Calculations on an O atom (bonded to 1 In, 1 Ga and 1 Zn; 1.62 Å from the defect) at interstitial H (charge -1; as a hydroxyl; nearest metals In at 2.6 Å, Zn at 2.6 Å, Ga at 2.7 Å, In at 2.7 Å and In at 2.7 Å) in InGaZnO4 with an amorphous structure with HSE06 on r2SCAN geometries (remark: such values missed their lab check; a learned potential made the glass; metals trap two of the electrons, and in HSE06 such forms are almost never as stable as charge +1) yield a C_Q(¹⁷O) of 4.43 MHz.